Computed values

CCSD(T)//ωB97X-D3(BJ) predicts that the gas-phase dissociative ionization e⁻ + BCl2(NCO) → BCl(NCO)⁺ + Cl + 2 e⁻ (remark: not checked against measurements) has a thermochemical reaction threshold ΔE(0 K) of 12.01 eV.

PBE0-D3(BJ)//ωB97X-D3(BJ) predicts that the gas-phase ion-pair formation e⁻ + AlH(NEt2) → Al(NEt2)⁺ + H⁻ + e⁻ (remark: not checked against measurements) has a thermochemical reaction threshold ΔE(0 K) of 8.68 eV.

CCSD(T)//ωB97X-D3(BJ) gives the dissociative (e,2e) ionization of gas-phase HNiPr2 to CH3⁺ and neutral CH3CHNHCH(CH3)2 (parent molecule: diisopropylamine) a thermochemical reaction threshold ΔE(0 K) of 13.25 eV.

ωB97M-V//ωB97X-D3(BJ) gives the gas-phase ion-pair formation e⁻ + ZrF4(thf) → ZrF3(thf)⁺ + F⁻ + e⁻ (thf: tetrahydrofuran) (remark: not checked against measurements) a thermochemical reaction threshold ΔE(0 K) of 8.93 eV.

ωB97M-V//ωB97X-D3(BJ) predicts that the ZrClBr2 + Cl⁺ + 2e⁻ channel in the electron ionization of gas-phase ZrCl2Br2 (remark: not checked against measurements) has a thermochemical reaction threshold ΔE(0 K) of 17.82 eV.

ωB97M-V//ωB97X-D3(BJ) gives the gas-phase dissociative ionization e⁻ + LaMeCl2 → LaMeCl + Cl⁺ + 2 e⁻ (remark: not checked against measurements) a thermochemical reaction threshold ΔE(0 K) of 18.37 eV.

r2SCAN-D4//ωB97X-D3(BJ) predicts that the gas-phase dissociative ionization e⁻ + Zr(SH)2 → Zr(SH) + SH⁺ + 2 e⁻ (remark: not checked against measurements; a ground state's spin is unsure) has a thermochemical reaction threshold ΔE(0 K) of 14.38 eV.

CCSD(T)//ωB97X-D3(BJ) gives the gas-phase dissociative electron attachment e⁻ + B(SiMe3)Cl2 → BCl2⁻ + SiMe3 (remark: not checked against measurements) a thermochemical reaction threshold ΔE(0 K) of 2.43 eV.

PBE0-D3(BJ)//ωB97X-D3(BJ) predicts that the gas-phase ion-pair process e⁻ + TeH(SH) → TeH⁺ + SH⁻ + e⁻ (remark: not checked against measurements) has a thermochemical reaction threshold ΔE(0 K) of 9.03 eV.

PBE0-D3(BJ)//ωB97X-D3(BJ) gives the gas-phase ion-pair formation e⁻ + Ru(PhEt)(chd) → Ru(PhEt)⁻ + chd⁺ + e⁻ (PhEt: ethylbenzene, chd: 1,3-cyclohexadiene) (remark: not checked against measurements) a thermochemical reaction threshold ΔE(0 K) of 10.94 eV.

r2SCAN-D4//ωB97X-D3(BJ) predicts that the gas-phase dissociative ionization e⁻ + acac → CH3C(O)CHCO⁺ + CH3 + 2 e⁻ (parent molecule: the neutral radical of the acetylacetonato ligand) (remark: not checked against measurements) has a thermochemical reaction threshold ΔE(0 K) of 10.40 eV.

CCSD(T)//ωB97X-D3(BJ) predicts that the ion-pair process e⁻ + PtCl2(CO) → [PtCl2]⁻ + [CO]⁺ + e⁻ (gas phase) (remark: not checked against measurements) has a thermochemical reaction threshold ΔE(0 K) of 11.98 eV.

PBE0-D3(BJ)//ωB97X-D3(BJ) gives the gas-phase ion-pair formation e⁻ + ZrCp(NMe2)2 → ZrCp(NMe2)⁺ (rearranged) + NMe2⁻ + e⁻ (remark: not checked against measurements) a thermochemical reaction threshold ΔE(0 K) of 8.48 eV.

r2SCAN-D4//ωB97X-D3(BJ) predicts that the gas-phase dissociative electron attachment e⁻ + IrF2(OH) → IrF(OH) + F⁻ (remark: not checked against measurements) has a thermochemical reaction threshold ΔE(0 K) of 0.40 eV.

ωB97M-V//ωB97X-D3(BJ) gives the gas-phase dissociative ionization e⁻ + HfF4(thf) → HfF3(thf)⁺ + F + 2 e⁻ (thf: tetrahydrofuran) (remark: not checked against measurements) a thermochemical reaction threshold ΔE(0 K) of 12.35 eV.

r2SCAN-D4//ωB97X-D3(BJ) predicts that the dissociative attachment process e + MoSF → S + MoF⁻ in the gas phase (remark: not checked against measurements; a ground state's spin is unsure) has a thermochemical reaction threshold ΔE(0 K) of 4.06 eV.

PBE0-D3(BJ)//ωB97X-D3(BJ) predicts that the gas-phase dissociative ionization e⁻ + SiCl2(NHtBu) → SiCl2 + NHtBu⁺ (rearranged) + 2 e⁻ (remark: not checked against measurements) has a thermochemical reaction threshold ΔE(0 K) of 7.58 eV.

B2GP-PLYP-D3(BJ)//ωB97X-D3(BJ) predicts that the gas-phase dissociative electron attachment e⁻ + ZnMe(hmds) → ZnMe + hmds⁻ (hmds: bis(trimethylsilyl)amido) (remark: not checked against measurements) has a thermochemical reaction threshold ΔE(0 K) of 1.55 eV.

CCSD(T)//ωB97X-D3(BJ) gives the dissociative (e,2e) ionization of gas-phase InF(OH)2 to OH⁺ and neutral InF(OH) (remark: not checked against measurements) a thermochemical reaction threshold ΔE(0 K) of 16.49 eV.

B2GP-PLYP-D3(BJ)//ωB97X-D3(BJ) predicts that the gas-phase ion-pair formation e⁻ + TaCl4(SMe) → TaCl4⁺ + SMe⁻ + e⁻ (remark: not checked against measurements) has a thermochemical reaction threshold ΔE(0 K) of 8.23 eV.

r2SCAN-D4//ωB97X-D3(BJ) gives the GeClBr + Cl⁺ + 2e⁻ channel in the electron ionization of gas-phase GeCl2Br (remark: not checked against measurements) a thermochemical reaction threshold ΔE(0 K) of 15.20 eV.

ωB97M-V//ωB97X-D3(BJ) gives the gas-phase dissociative ionization e⁻ + MoO2Cl(NEt2) → MoO2Cl⁺ + NEt2 + 2 e⁻ (remark: not checked against measurements) a thermochemical reaction threshold ΔE(0 K) of 12.99 eV.

ωB97M-V//ωB97X-D3(BJ) gives the gas-phase dissociative electron attachment e⁻ + AlCl2(dmp) → AlCl2 + dmp⁻ (dmp: 3-dimethylaminopropyl) (remark: not checked against measurements) a thermochemical reaction threshold ΔE(0 K) of 4.82 eV.

r2SCAN-D4//ωB97X-D3(BJ) gives the gas-phase dissociative ionization e⁻ + SbH(NHMe)2 → Sb(NHMe)2 + H⁺ + 2 e⁻ (remark: not checked against measurements) a thermochemical reaction threshold ΔE(0 K) of 16.24 eV.

r2SCAN-D4//ωB97X-D3(BJ) predicts that the IF3 + F⁺ + 2e⁻ channel in the electron ionization of gas-phase IF4 (remark: not checked against measurements) has a thermochemical reaction threshold ΔE(0 K) of 19.78 eV.

PBE0-D3(BJ)//ωB97X-D3(BJ) gives the gas-phase dissociative ionization e⁻ + Ir(EtCp)(CO) → Ir(EtCp)⁺ + CO + 2 e⁻ (remark: not checked against measurements; a ground state's spin is unsure) a thermochemical reaction threshold ΔE(0 K) of 9.37 eV.

B2GP-PLYP-D3(BJ)//ωB97X-D3(BJ) gives the gas-phase dissociative electron attachment e⁻ + SiH3Me → SiH3⁻ + CH3 (remark: not checked against measurements) a thermochemical reaction threshold ΔE(0 K) of 2.43 eV.

CCSD(T)//ωB97X-D3(BJ) predicts that the gas-phase dissociative ionization e⁻ + GaCp → Ga + Cp⁺ + 2 e⁻ (remark: not checked against measurements) has a thermochemical reaction threshold ΔE(0 K) of 12.06 eV.

ωB97M-V//ωB97X-D3(BJ) predicts that the gas-phase dissociative ionization e⁻ + W(iPr)Cl5 → W(iPr)Cl4 + Cl⁺ + 2 e⁻ (remark: not checked against measurements) has a thermochemical reaction threshold ΔE(0 K) of 14.75 eV.

PBE0-D3(BJ)//ωB97X-D3(BJ) predicts that the gas-phase dissociative electron attachment e⁻ + GeH(NMe2)2 → GeH(NMe2) + NMe2⁻ (remark: not checked against measurements) has a thermochemical reaction threshold ΔE(0 K) of 0.88 eV.

PBE0-D3(BJ)//ωB97X-D3(BJ) predicts that the gas-phase dissociative electron attachment e⁻ + Ru(EtCp)(CO)2 → Ru(CO)2 + EtCp⁻ (remark: not checked against measurements) has a thermochemical reaction threshold ΔE(0 K) of 2.45 eV.

ωB97M-V//ωB97X-D3(BJ) gives the gas-phase dissociative electron attachment e⁻ + MoCpH(CO) → MoCpH⁻ + CO (remark: not checked against measurements) a thermochemical reaction threshold ΔE(0 K) of 0.83 eV.